Relaxed structures from a DFT study of C on As's site next to Sn on Ga's site in GaAs (F-43m)

They can include metastable forms and reference structures, such as a clean host or a free molecule. Learned potentials proposed many of the starting structures, and made any amorphous part.

A periodic cell (As127CGa127Sn), relaxed in HSE06:
256
Lattice="-11.3671 11.3671 11.3671 11.3671 -11.3671 11.3671 11.3671 11.3671 -11.3671" pbc="T T T"
Ga 11.366 8.526 -8.523
Ga 8.526 11.366 -8.523
As 7.103 7.104 -7.09
As 12.76 7.1 -7.08
As 9.943 9.944 -7.104
As 7.1 12.761 -7.08
Ga 5.676 5.676 -5.668
Ga 8.53 8.53 -5.666
Ga 11.319 5.69 -5.64
Ga 5.689 11.32 -5.64
As 12.776 4.269 -4.257
As 4.268 12.776 -4.257
As 7.105 4.32 -4.205
As 4.32 7.105 -4.205
As 9.866 7.085 -4.197
As 7.084 9.866 -4.198
Ga 11.372 8.499 -2.886
Ga 8.499 11.373 -2.886
Ga 5.676 2.858 -2.849
Ga 11.319 2.885 -2.836
Ga 2.857 5.676 -2.849
Ga 14.208 5.683 -2.842
Ga 2.885 11.32 -2.836
Ga 5.682 14.208 -2.843
Ga 8.282 5.884 -2.641
Ga 5.884 8.282 -2.641
C 7.055 7.056 -1.469
As 9.955 9.956 -1.483
As 1.444 1.445 -1.418
As 7.103 1.435 -1.422
As 12.76 1.445 -1.425
As 18.471 1.42 -1.421
As 4.32 4.32 -1.42
As 9.866 4.328 -1.441
As 15.629 4.26 -1.421
As 1.435 7.104 -1.422
As 12.781 7.102 -1.424
As 4.327 9.866 -1.441
As 1.445 12.761 -1.425
As 7.101 12.782 -1.424
As 4.26 15.629 -1.421
As 1.42 18.471 -1.421
Ga 5.884 5.885 -0.243
Sn 8.325 8.326 -0.199
Ga 0.014 0.015 -0.002
Ga 5.69 0.006 -0.007
Ga 11.366 0.002 0.001
Ga 14.21 2.833 -0.001
Ga 2.884 2.884 -0.009
Ga 8.53 2.859 0.005
Ga 11.372 5.64 -0.026
Ga 0.006 5.69 -0.007
Ga 17.053 5.677 0.001
Ga 2.859 8.53 0.005
Ga 14.211 8.516 -0.009
Ga 0.002 11.366 0.001
Ga 5.639 11.373 -0.026
Ga 11.358 11.358 0.015
Ga 2.833 14.211 -0.001
Ga 8.516 14.212 -0.009
Ga 5.677 17.053 0.001
As 7.084 4.328 1.341
As 4.327 7.085 1.341
As 1.422 -1.418 1.421
As 7.105 -1.42 1.419
As 12.789 -1.421 1.423
As 18.472 -1.423 1.422
As -1.419 1.423 1.421
As 4.269 1.43 1.411
As 9.943 1.422 1.418
As 15.631 1.414 1.424
As 1.429 4.269 1.411
As 12.792 4.252 1.422
As 18.47 4.253 1.429
As 9.955 7.043 1.43
As -1.42 7.105 1.419
As 1.421 9.944 1.418
As 12.791 9.941 1.415
As 7.042 9.956 1.43
As -1.421 12.79 1.423
As 4.252 12.792 1.422
As 9.94 12.791 1.415
As 1.414 15.631 1.424
As -1.423 18.472 1.422
As 4.253 18.47 1.429
Ga 17.057 -2.849 2.848
Ga 2.847 0.008 2.834
Ga 8.526 0.002 2.841
Ga 14.214 -0.008 2.849
Ga 0.007 2.847 2.834
Ga 11.367 2.831 2.842
Ga 5.689 2.885 2.794
Ga 8.499 5.64 2.847
Ga 2.885 5.689 2.794
Ga 14.209 5.679 2.839
Ga 0.002 8.526 2.841
Ga 5.639 8.499 2.847
Ga 11.358 8.541 2.833
Ga 2.831 11.367 2.842
Ga 8.54 11.358 2.833
Ga -0.008 14.214 2.849
Ga 5.679 14.21 2.839
Ga -2.849 17.058 2.848
Ga 11.382 -2.843 2.857
Ga 17.052 2.825 2.856
Ga -2.844 11.382 2.856
Ga 2.824 17.052 2.856
As 7.1 1.445 4.235
As 1.445 7.1 4.235
As 12.775 7.101 4.25
As 7.104 -4.262 4.262
As 12.811 -4.259 4.286
As 4.263 -1.418 4.256
As 9.948 -1.421 4.264
As 15.636 -1.43 4.272
As 1.424 1.424 4.257
As 12.791 1.415 4.266
As -1.418 4.264 4.256
As 4.268 4.269 4.251
As 9.947 4.252 4.267
As 15.629 4.258 4.265
As -4.263 7.104 4.262
As 7.101 7.102 4.256
As -1.421 9.949 4.264
As 4.252 9.947 4.267
As 9.94 9.941 4.266
As -4.26 12.812 4.286
As 1.415 12.791 4.266
As 7.101 12.776 4.25
As -1.431 15.637 4.272
As 4.257 15.629 4.265
Ga 11.371 -5.683 5.685
Ga 14.251 -2.85 5.726
Ga 2.843 -2.843 5.675
Ga 8.527 -2.842 5.684
Ga 0 0 5.673
Ga 5.685 0.014 5.666
Ga 11.374 -0.008 5.689
Ga -2.843 2.844 5.675
Ga 2.845 2.846 5.674
Ga 8.524 2.833 5.685
Ga 14.212 2.832 5.687
Ga 0.014 5.685 5.666
Ga 5.683 5.683 5.683
Ga 11.364 5.68 5.684
Ga -2.842 8.527 5.684
Ga 2.833 8.524 5.685
Ga 8.516 8.516 5.686
Ga 14.202 8.526 5.677
Ga -5.683 11.372 5.685
Ga -0.008 11.375 5.689
Ga 5.679 11.364 5.684
Ga 2.832 14.213 5.688
Ga 8.526 14.202 5.677
Ga -2.851 14.251 5.726
As 12.788 -7.105 7.104
As 4.262 -4.263 7.102
As 9.947 -4.263 7.105
As 1.425 -1.42 7.094
As 7.102 -1.413 7.095
As 12.796 -1.43 7.111
As -1.42 1.425 7.094
As 4.262 1.423 7.099
As 9.949 1.414 7.105
As -4.263 4.262 7.102
As 1.423 4.262 7.099
As 7.104 4.26 7.104
As 12.79 4.258 7.103
As -1.413 7.103 7.095
As 4.26 7.104 7.104
As 9.945 7.102 7.106
As 15.625 7.105 7.1
As -4.263 9.947 7.105
As 1.414 9.949 7.105
As 7.102 9.945 7.106
As -7.105 12.789 7.104
As -1.431 12.797 7.111
As 4.257 12.79 7.104
As 7.104 15.625 7.1
Ga 11.371 -8.524 8.526
Ga 8.526 -5.685 8.523
Ga 5.686 -2.84 8.519
Ga 11.373 -2.849 8.532
Ga 2.842 -0.003 8.521
Ga 8.526 -0.004 8.526
Ga -0.003 2.843 8.521
Ga 5.682 2.84 8.525
Ga 11.381 2.825 8.527
Ga -2.841 5.686 8.519
Ga 2.84 5.682 8.525
Ga 8.526 5.677 8.527
Ga 14.207 5.683 8.524
Ga -5.686 8.527 8.523
Ga -0.004 8.526 8.526
Ga 5.677 8.527 8.528
Ga 11.366 8.526 8.526
Ga -8.524 11.372 8.526
Ga -2.849 11.374 8.532
Ga 2.824 11.381 8.527
Ga 8.526 11.366 8.526
Ga 5.683 14.207 8.524
As 9.947 -7.104 9.946
As 7.104 -4.262 9.946
As 4.264 -1.422 9.944
As 9.947 -1.423 9.947
As 1.408 1.408 9.943
As 7.104 1.42 9.946
As -1.422 4.264 9.944
As 4.258 4.258 9.946
As 9.954 4.253 9.944
As -4.263 7.105 9.946
As 1.42 7.105 9.946
As 7.104 7.105 9.946
As -7.104 9.947 9.946
As -1.423 9.947 9.947
As 4.253 9.954 9.944
As 9.954 9.954 9.948
Ga 8.527 -8.525 11.367
Ga 8.525 -2.838 11.371
Ga 5.684 -0.001 11.368
Ga 2.835 2.835 11.368
Ga 8.525 2.842 11.369
Ga -0.001 5.685 11.368
Ga 5.681 5.682 11.368
Ga 11.363 5.684 11.368
Ga -8.526 8.527 11.367
Ga -2.839 8.526 11.371
Ga 2.842 8.525 11.369
Ga 8.529 8.529 11.367
Ga 5.684 11.364 11.368
As 4.264 -4.265 12.787
As 7.106 -1.413 12.796
As 4.263 1.42 12.788
As -4.265 4.264 12.787
As 1.42 4.263 12.788
As 7.104 4.263 12.789
As -1.413 7.106 12.796
As 4.263 7.105 12.789
Ga 8.526 -5.683 14.205
Ga 5.684 -2.841 14.208
Ga 2.843 0.001 14.21
Ga 0.001 2.843 14.21
Ga 5.684 2.843 14.213
Ga -2.841 5.685 14.208
Ga 2.843 5.684 14.213
Ga -5.683 8.526 14.205
As 4.262 -1.421 15.629
As 1.419 1.419 15.628
As -1.421 4.263 15.629
As 4.262 4.262 15.631
Ga 5.682 -5.684 17.049
Ga -5.684 5.682 17.049
Ga 0.001 0.001 17.052
Ga 2.841 2.842 17.051
As 1.42 -1.421 18.472
As -1.421 1.42 18.472

A periodic cell (As127CGa127Sn), relaxed in DD-r2SCAN (8.6% exact exchange):
256
Lattice="-11.3151 11.3151 11.3151 11.3151 -11.3151 11.3151 11.3151 11.3151 -11.3151" pbc="T T T"
Ga 11.314 8.487 -8.484
Ga 8.486 11.314 -8.484
As 7.07 7.071 -7.058
As 9.897 9.898 -7.071
As 12.702 7.068 -7.048
As 7.067 12.703 -7.048
Ga 5.649 5.65 -5.643
Ga 11.268 5.663 -5.615
Ga 8.49 8.491 -5.641
Ga 5.663 11.268 -5.615
As 12.717 4.249 -4.237
As 7.071 4.298 -4.188
As 4.297 7.072 -4.188
As 9.822 7.053 -4.18
As 7.052 9.822 -4.18
As 4.248 12.718 -4.237
Ga 11.321 8.461 -2.873
Ga 8.46 11.322 -2.873
Ga 5.649 2.843 -2.836
Ga 11.268 2.871 -2.823
Ga 2.842 5.65 -2.836
Ga 14.143 5.657 -2.829
Ga 2.871 11.268 -2.823
Ga 5.656 14.143 -2.829
Ga 8.245 5.852 -2.634
Ga 5.852 8.246 -2.634
C 7.017 7.018 -1.468
As 9.914 9.915 -1.478
As 1.436 1.437 -1.411
As 7.07 1.428 -1.415
As 12.702 1.438 -1.418
As 18.386 1.413 -1.414
As 15.557 4.241 -1.414
As 4.297 4.298 -1.415
As 9.822 4.307 -1.433
As 1.427 7.071 -1.415
As 12.723 7.069 -1.417
As 4.306 9.822 -1.433
As 1.438 12.703 -1.418
As 7.068 12.723 -1.417
As 4.24 15.558 -1.414
As 1.413 18.387 -1.414
Ga 5.852 5.852 -0.24
Sn 8.288 8.288 -0.198
Ga 0.013 0.014 -0.001
Ga 5.663 0.006 -0.007
Ga 11.314 0.002 0.001
Ga 8.49 2.845 0.005
Ga 14.145 2.82 -0.001
Ga 2.869 2.87 -0.008
Ga 11.321 5.613 -0.025
Ga 0.005 5.664 -0.007
Ga 16.974 5.651 0.002
Ga 2.844 8.491 0.005
Ga 14.146 8.478 -0.008
Ga 0.001 11.314 0.001
Ga 5.613 11.322 -0.025
Ga 11.307 11.308 0.016
Ga 2.819 14.146 -0.001
Ga 8.477 14.147 -0.008
Ga 5.651 16.975 0.002
As 7.052 4.307 1.336
As 4.306 7.053 1.336
As 1.415 -1.412 1.415
As 7.072 -1.413 1.413
As 12.73 -1.414 1.417
As 18.387 -1.416 1.416
As -1.413 1.416 1.415
As 4.249 1.423 1.405
As 9.897 1.415 1.412
As 15.559 1.407 1.418
As 1.422 4.25 1.405
As 12.734 4.232 1.416
As 18.385 4.234 1.422
As 9.914 7.008 1.429
As -1.414 7.072 1.413
As 1.414 9.898 1.412
As 7.007 9.915 1.429
As 12.732 9.895 1.409
As -1.415 12.731 1.417
As 4.231 12.735 1.416
As 9.895 12.733 1.409
As 1.407 15.56 1.418
As -1.417 18.387 1.416
As 4.233 18.385 1.422
Ga 11.328 -2.83 2.843
Ga 16.978 -2.836 2.835
Ga 2.833 0.007 2.821
Ga 8.486 0.002 2.828
Ga 14.148 -0.008 2.836
Ga 0.007 2.834 2.821
Ga 11.315 2.818 2.829
Ga 16.973 2.812 2.843
Ga 5.663 2.871 2.782
Ga 8.46 5.613 2.836
Ga 2.871 5.663 2.782
Ga 14.144 5.653 2.826
Ga 0.001 8.487 2.828
Ga 5.613 8.461 2.836
Ga 11.307 8.502 2.822
Ga -2.831 11.329 2.843
Ga 2.817 11.315 2.829
Ga 8.501 11.308 2.822
Ga -0.009 14.149 2.836
Ga 5.653 14.145 2.826
Ga -2.836 16.979 2.835
Ga 2.811 16.974 2.843
As 7.071 -4.243 4.242
As 4.244 -1.411 4.236
As 9.902 -1.414 4.245
As 1.417 1.417 4.237
As 7.067 1.438 4.217
As 12.732 1.408 4.246
As -1.412 4.244 4.236
As 4.248 4.249 4.232
As 9.901 4.232 4.248
As 15.557 4.238 4.245
As -4.244 7.072 4.242
As 1.438 7.068 4.217
As 7.068 7.069 4.237
As 12.718 7.068 4.232
As -1.415 9.903 4.245
As 4.231 9.902 4.248
As 9.895 9.895 4.247
As 1.408 12.732 4.246
As 7.068 12.718 4.232
As 4.237 15.558 4.245
As 12.751 -4.24 4.266
As 15.564 -1.424 4.252
As -4.241 12.752 4.266
As -1.424 15.565 4.252
Ga 2.83 -2.83 5.648
Ga 0 0 5.647
Ga 5.658 0.014 5.641
Ga -2.831 2.831 5.649
Ga 2.832 2.833 5.648
Ga 0.013 5.659 5.641
Ga 11.318 -5.657 5.659
Ga 8.487 -2.829 5.658
Ga 14.184 -2.837 5.699
Ga 11.322 -0.008 5.663
Ga 8.484 2.82 5.66
Ga 14.147 2.819 5.662
Ga 5.656 5.657 5.657
Ga 11.312 5.653 5.659
Ga -2.829 8.488 5.658
Ga 2.819 8.485 5.66
Ga 8.477 8.478 5.661
Ga 14.137 8.487 5.652
Ga -5.658 11.319 5.659
Ga -0.009 11.323 5.663
Ga 5.653 11.312 5.659
Ga 2.818 14.148 5.662
Ga 8.487 14.138 5.652
Ga -2.838 14.185 5.699
As 12.729 -7.073 7.071
As 4.242 -4.243 7.07
As 9.901 -4.243 7.073
As 1.419 -1.413 7.061
As 7.069 -1.407 7.063
As 12.737 -1.424 7.078
As -1.414 1.419 7.061
As 4.242 1.416 7.067
As 9.903 1.407 7.073
As -4.244 4.243 7.07
As 1.416 4.242 7.067
As 7.071 4.241 7.072
As 12.731 4.238 7.071
As -1.407 7.07 7.063
As 4.24 7.072 7.072
As 9.899 7.07 7.073
As 15.553 7.072 7.068
As -4.244 9.902 7.073
As 1.407 9.904 7.073
As 7.069 9.9 7.073
As -7.073 12.729 7.071
As -1.424 12.738 7.078
As 4.237 12.732 7.071
As 7.071 15.554 7.068
Ga 11.318 -8.485 8.487
Ga 8.487 -5.659 8.485
Ga 5.659 -2.827 8.48
Ga 11.321 -2.836 8.493
Ga 2.829 -0.003 8.482
Ga 8.486 -0.004 8.487
Ga -0.004 2.83 8.482
Ga 5.656 2.827 8.486
Ga 11.328 2.812 8.488
Ga -2.828 5.66 8.48
Ga 2.826 5.656 8.486
Ga 8.487 5.651 8.489
Ga 14.141 5.657 8.485
Ga -5.66 8.488 8.485
Ga -0.004 8.487 8.487
Ga 5.651 8.488 8.489
Ga 11.314 8.487 8.487
Ga -8.486 11.319 8.487
Ga -2.836 11.321 8.493
Ga 2.811 11.329 8.488
Ga 8.486 11.314 8.487
Ga 5.657 14.142 8.485
As 9.901 -7.071 9.901
As 7.071 -4.243 9.901
As 4.244 -1.415 9.899
As 9.901 -1.416 9.901
As 1.403 1.403 9.897
As 7.071 1.413 9.901
As -1.416 4.244 9.899
As 4.238 4.239 9.901
As 9.908 4.234 9.899
As -4.243 7.072 9.901
As 1.413 7.072 9.901
As 7.072 7.072 9.901
As -7.072 9.902 9.901
As -1.417 9.902 9.901
As 4.233 9.908 9.899
As 9.907 9.908 9.903
Ga 8.487 -8.486 11.315
Ga 8.486 -2.825 11.319
Ga 5.658 -0.001 11.316
Ga 2.822 2.823 11.316
Ga 8.486 2.829 11.317
Ga -0.001 5.658 11.316
Ga 5.655 5.656 11.316
Ga 11.311 5.658 11.316
Ga -8.487 8.488 11.315
Ga -2.826 8.487 11.319
Ga 2.828 8.486 11.317
Ga 8.489 8.49 11.315
Ga 5.657 11.311 11.316
As 4.244 -4.245 12.729
As 7.073 -1.407 12.737
As 4.243 1.413 12.73
As -4.246 4.244 12.729
As 1.413 4.243 12.73
As 7.071 4.244 12.731
As -1.408 7.074 12.737
As 4.243 7.072 12.731
Ga 8.486 -5.657 14.14
Ga 5.658 -2.828 14.143
Ga 2.829 0.001 14.145
Ga 0 2.83 14.145
Ga 5.657 2.83 14.148
Ga -2.829 5.659 14.143
Ga 2.829 5.658 14.148
Ga -5.658 8.487 14.14
As 4.243 -1.414 15.557
As 1.412 1.413 15.557
As -1.415 4.243 15.557
As 4.242 4.242 15.558
Ga 5.656 -5.658 16.971
Ga 0 0.001 16.974
Ga 2.828 2.829 16.973
Ga -5.658 5.656 16.971
As 1.413 -1.414 18.387
As -1.415 1.413 18.387

A periodic cell (As127CGa127Sn), relaxed in r2SCAN:
256
Lattice="-11.3357 11.3357 11.3357 11.3357 -11.3357 11.3357 11.3357 11.3357 -11.3357" pbc="T T T"
Ga 11.334 8.502 -8.5
Ga 8.502 11.335 -8.5
As 7.083 7.084 -7.071
As 12.725 7.081 -7.061
As 9.915 9.916 -7.084
As 7.08 12.726 -7.061
Ga 5.659 5.66 -5.654
Ga 8.506 8.506 -5.651
Ga 11.288 5.674 -5.625
Ga 5.673 11.289 -5.625
As 7.084 4.305 -4.196
As 12.74 4.257 -4.245
As 4.305 7.084 -4.196
As 9.839 7.066 -4.187
As 7.065 9.84 -4.187
As 4.256 12.741 -4.245
Ga 11.342 8.476 -2.879
Ga 8.476 11.343 -2.879
Ga 5.659 2.848 -2.842
Ga 11.288 2.877 -2.828
Ga 2.847 5.66 -2.842
Ga 14.168 5.667 -2.835
Ga 2.876 11.289 -2.828
Ga 5.666 14.169 -2.835
Ga 8.26 5.863 -2.639
Ga 5.862 8.26 -2.639
C 7.028 7.028 -1.473
As 9.934 9.935 -1.483
As 1.439 1.44 -1.414
As 7.083 1.431 -1.418
As 12.725 1.441 -1.421
As 18.419 1.416 -1.417
As 15.586 4.249 -1.417
As 4.305 4.305 -1.417
As 9.839 4.315 -1.436
As 1.43 7.084 -1.418
As 12.746 7.082 -1.42
As 4.314 9.84 -1.436
As 1.44 12.726 -1.421
As 7.081 12.746 -1.42
As 4.248 15.586 -1.417
As 1.415 18.42 -1.417
Ga 5.862 5.863 -0.241
Sn 8.302 8.303 -0.199
Ga 0.013 0.014 -0.001
Ga 5.674 0.006 -0.007
Ga 11.334 0.002 0.001
Ga 14.171 2.825 -0.001
Ga 2.874 2.875 -0.008
Ga 8.506 2.85 0.005
Ga 11.342 5.623 -0.025
Ga 0.006 5.674 -0.007
Ga 17.005 5.662 0.002
Ga 2.85 8.506 0.005
Ga 14.172 8.493 -0.009
Ga 0.001 11.335 0.001
Ga 5.622 11.343 -0.025
Ga 11.328 11.329 0.016
Ga 2.824 14.172 -0.001
Ga 8.492 14.172 -0.009
Ga 5.661 17.006 0.002
As 7.065 4.315 1.338
As 4.314 7.066 1.338
As 1.418 -1.415 1.417
As 7.085 -1.416 1.415
As 12.754 -1.417 1.419
As 18.42 -1.419 1.418
As -1.415 1.419 1.417
As 4.257 1.425 1.408
As 9.915 1.418 1.414
As 15.587 1.41 1.42
As 12.757 4.239 1.418
As 18.418 4.241 1.425
As 1.425 4.257 1.408
As 9.934 7.019 1.433
As -1.416 7.085 1.415
As 1.417 9.916 1.414
As 7.018 9.935 1.433
As -1.417 12.754 1.419
As 4.238 12.758 1.418
As 1.409 15.588 1.42
As -1.42 18.421 1.418
As 4.241 18.419 1.425
Ga 11.349 -2.835 2.848
Ga 17.009 -2.841 2.84
Ga 2.838 0.007 2.826
Ga 8.502 0.002 2.833
Ga 14.174 -0.008 2.841
Ga 0.007 2.839 2.826
Ga 11.335 2.823 2.834
Ga 17.004 2.817 2.848
Ga 5.673 2.877 2.787
Ga 8.476 5.623 2.841
Ga 2.876 5.674 2.787
Ga 14.17 5.664 2.831
Ga 0.001 8.502 2.833
Ga 5.622 8.476 2.841
Ga 11.328 8.517 2.828
Ga -2.836 11.35 2.848
Ga 2.823 11.336 2.834
Ga 8.517 11.329 2.828
Ga -0.008 14.175 2.841
Ga 5.663 14.171 2.831
Ga -2.842 17.01 2.84
Ga 2.816 17.005 2.848
As 4.252 -1.414 4.244
As 1.419 1.42 4.245
As 7.08 1.441 4.224
As -1.415 4.252 4.244
As 4.256 4.257 4.239
As 1.44 7.081 4.224
As 7.081 7.082 4.245
As 12.741 7.081 4.24
As 7.08 12.742 4.24
As 7.084 -4.251 4.25
As 12.775 -4.248 4.274
As 9.92 -1.417 4.253
As 15.592 -1.426 4.259
As 12.755 1.411 4.254
As 9.919 4.239 4.257
As 15.585 4.246 4.253
As -4.251 7.085 4.25
As -1.417 9.921 4.253
As 4.238 9.92 4.257
As 9.913 9.913 4.255
As -4.249 12.775 4.274
As 1.41 12.756 4.254
As -1.427 15.593 4.259
As 4.245 15.586 4.253
Ga 11.339 -5.667 5.669
Ga 2.836 -2.835 5.659
Ga 8.502 -2.834 5.668
Ga 14.21 -2.842 5.709
Ga 0 0 5.657
Ga 5.669 0.014 5.651
Ga 11.342 -0.008 5.673
Ga -2.836 2.837 5.659
Ga 2.837 2.838 5.658
Ga 8.5 2.825 5.671
Ga 14.173 2.824 5.672
Ga 0.013 5.669 5.651
Ga 5.666 5.667 5.668
Ga 11.332 5.664 5.669
Ga -2.835 8.503 5.668
Ga 2.824 8.5 5.671
Ga 8.492 8.493 5.671
Ga 14.163 8.503 5.662
Ga -5.668 11.34 5.669
Ga -0.008 11.343 5.673
Ga 5.663 11.333 5.669
Ga -2.843 14.21 5.709
Ga 2.824 14.173 5.672
Ga 8.502 14.164 5.662
As 12.752 -7.086 7.084
As 4.25 -4.251 7.083
As 9.919 -4.251 7.086
As 1.422 -1.416 7.073
As 7.082 -1.409 7.075
As 12.76 -1.426 7.091
As -1.417 1.422 7.073
As 4.25 1.419 7.08
As 9.921 1.41 7.087
As 7.084 4.248 7.085
As 12.754 4.246 7.084
As -4.252 4.251 7.083
As 1.418 4.25 7.08
As -1.41 7.083 7.075
As 4.248 7.085 7.085
As 9.917 7.082 7.086
As 15.582 7.085 7.081
As -4.251 9.92 7.086
As 1.409 9.922 7.087
As 7.082 9.918 7.086
As -7.086 12.753 7.084
As -1.427 12.761 7.091
As 4.245 12.755 7.084
As 7.084 15.582 7.081
Ga 11.339 -8.5 8.503
Ga 8.502 -5.669 8.5
Ga 5.669 -2.832 8.496
Ga 11.341 -2.841 8.509
Ga 2.834 -0.003 8.498
Ga 8.501 -0.004 8.503
Ga -0.004 2.835 8.498
Ga 5.666 2.832 8.502
Ga 11.349 2.817 8.503
Ga -2.833 5.67 8.496
Ga 2.832 5.667 8.502
Ga 8.502 5.662 8.504
Ga 14.167 5.668 8.501
Ga -5.67 8.503 8.5
Ga -0.005 8.502 8.503
Ga 5.661 8.503 8.504
Ga 11.334 8.503 8.503
Ga -8.501 11.34 8.503
Ga -2.842 11.342 8.509
Ga 2.816 11.349 8.503
Ga 8.502 11.335 8.503
Ga 5.667 14.168 8.501
As 9.919 -7.084 9.919
As 7.084 -4.25 9.919
As 4.252 -1.418 9.917
As 9.919 -1.419 9.919
As 1.405 1.406 9.915
As 7.084 1.416 9.919
As 4.246 4.247 9.919
As 9.926 4.241 9.917
As -1.419 4.252 9.917
As -4.251 7.085 9.919
As 1.415 7.085 9.919
As 7.085 7.085 9.919
As -7.085 9.92 9.919
As -1.42 9.92 9.919
As 4.241 9.926 9.917
As 9.925 9.926 9.921
Ga 8.502 -8.502 11.336
Ga 8.501 -2.83 11.339
Ga 5.668 -0.001 11.337
Ga 2.827 2.828 11.337
Ga 8.501 2.834 11.337
Ga -0.001 5.669 11.337
Ga 5.666 5.666 11.337
Ga 11.331 5.669 11.336
Ga -8.502 8.503 11.336
Ga -2.831 8.502 11.339
Ga 2.833 8.502 11.337
Ga 8.505 8.505 11.336
Ga 5.668 11.332 11.336
As 1.42 -1.422 12.747
As -1.423 1.421 12.747
As 4.252 -4.253 12.752
As 7.086 -1.41 12.76
As 4.251 1.416 12.753
As -4.254 4.252 12.752
As 1.415 4.251 12.753
As 7.084 4.252 12.754
As -1.41 7.087 12.76
As 4.251 7.085 12.754
Ga 8.501 -5.667 14.166
Ga 5.668 -2.833 14.169
Ga 2.835 0.001 14.171
Ga 0 2.835 14.171
Ga 5.668 2.835 14.174
Ga -2.834 5.669 14.169
Ga 2.834 5.669 14.174
Ga -5.668 8.502 14.166
As 4.251 -1.417 15.586
As 1.415 1.415 15.585
As -1.418 4.251 15.586
As 4.249 4.25 15.587
Ga 5.666 -5.668 17.002
Ga 0 0.001 17.005
Ga 2.833 2.834 17.004
Ga -5.669 5.667 17.002
As 1.415 -1.417 18.421
As -1.418 1.416 18.421
